Simulation summary

r2SCAN+rVV10 predicts that the (10-10) rhombohedral trinickel diselenide surface (R32) (10.3 Å film) has a work function of 5.05 eV. r2SCAN gives ordered CaAuMg1.5Zn0.5Ga (C2) a mean distance from Zn to its 8 nearest neighbours of 2.840 Å and a mean distance from Mg to its 8 nearest neighbours of 2.888 Å.